Formula & System & Functional & Remark & Result \\
\hline
SiGe (F-43m) with Be on 6.25% of the Ge sites (1.5×10²¹ cm⁻³) & ordered alloy, periodic array of neutral dopants, at the undoped r2SCAN lattice, no spin-orbit coupling & r2SCAN meta-GGA & not checked against measurements & ΔE$_{VBM}$ (doped minus undoped, host cores aligned) 0.283 eV; retained spectral weight at the valence band maximum (VBM) 95 %; VBM weight on Be 5.0 %; conduction-band shift ΔE$_c$ relative to the undoped crystal, aligned at the host cores 0.161 eV; spectral weight P$_{Km}$(k) of the conduction band edge state 97 %; Be share of the CB edge 0.6 % \\
Sn-doped InAlP$_2$ (P-4m2, 1.4×10²¹ cm⁻³, 12.5% of Al sites substituted) & ordered alloy, periodic array of neutral dopants, at the undoped r2SCAN lattice, no spin-orbit coupling & LAK on r2SCAN geometries & not checked against measurements & ΔE$_{VBM}$ (doped minus undoped, host cores aligned) -0.042 eV; retained spectral weight at the valence band maximum (VBM) 97 %; VBM weight on Sn 1.2 %; energy of the minority-spin valence band edge relative to the majority-spin edge 0.031 eV; conduction-band shift ΔE$_c$ relative to the undoped crystal, aligned at the host cores -0.067 eV; spectral weight P$_{Km}$(k) of the conduction band edge state 98 % \\